migration of the complex of substitutional P and a vacancy on Al sites along the Σ3 (112) symmetric tilt grain boundary about [1-10] in CsCl-structured RhAl
functional: DFT (PBEsol)
remark: not checked against measurements
defect segregation energy with respect to bulk RhAl (negative = bound): -0.25 eV

diffusion of the interstitial H along the coincidence interface of RhAl(110) with O-terminated α-quartz SiO2(0001), matched at 10:6 surface cells, rotated by 0°, SiO2 strained by 0.9% and -1.1%
functional: RPBE
remark: the same calculation in r2SCAN missed its lab check; an idealized interface; metastable, as the host can rebuild around the defect
defect segregation energy with respect to bulk RhAl (negative = bound): -1.82 eV